- hexagonal CoCN2 in No. 194, -1% (0001) biaxial strain: PET-OMAD-S (machine-learned potential) energy relative to the unstrained cell 1.062 meV/atom, mean in-plane stress, positive in tension -2.017 GPa
- monoclinic Mg2Ge2PBi3 in No. 5, shear strain of +6.75% between the [001] and [010] directions: GGA-PBEsol energy relative to the unstrained cell 2.846 meV/atom, shear stress 0.711 GPa
- tetragonal Mg3BN3 in No. 123, shear strain of +1.2% between the [110] and [001] directions: r²SCAN energy relative to the unstrained cell 0.140 meV/atom, shear stress 0.333 GPa
- RbLiZnF6 in P312, +1.5% uniaxial strain along [0001]: GGA-PBEsol energy relative to the unstrained cell 0.282 meV/atom, uniaxial stress, positive in tension 0.418 GPa